Simulation summary

DFT (r2SCAN) gives RuPtGaAl (Pmmm) a formation energy from the elements of -0.76 eV per atom.
DFT (r2SCAN) predicts that Hf3Ni3Bi4 (I-43d) has a theoretical lowest direct energy gap with spin–orbit effects of 0.69 eV.